First-principles data

| Crystal | Symmetry | Functional | Result |
|---|---|---|---|
| orthorhombic manganese aluminum silicide MnAlSi2 | Cmcm, No. 63 | PET-OMat, harmonic, on a structure that the potential relaxed and DFT didn't | frequency of the softest zone-centre optic mode with a machine-learning interatomic potential (negative when imaginary) -67 1/cm; highest zone-centre mode wavenumber from an ML force field neglecting LO/TO splitting 447 1/cm; minimum phonon frequency over cell-doubling q-points with a machine-learned interatomic potential (negative values denote imaginary frequencies) -65 1/cm; MLIP minimum phonon frequency ω_min (negative if imaginary, otherwise 0) -67 1/cm; highest phonon frequency from a machine-learned interatomic potential 447 1/cm |
| monoclinic MnWO3(SeO4) | P21/c, No. 14 | r2SCAN+U+rVV10 | maximum atomic magnetic moment μ_max 4.18 μ_B; μ_0M_s 0.00 T; FM stabilisation energy against the most favourable competing order -3 meV per magnetic atom |
| HfZrCr4 | F-43m | DFT-PBEsol | G-modulus 64 GPa; Young's modulus 174 GPa |
| orthorhombic Ge2S4F | Cmcm, No. 63 | r2SCAN+rVV10 | ΔEf -0.6 eV atom⁻¹ |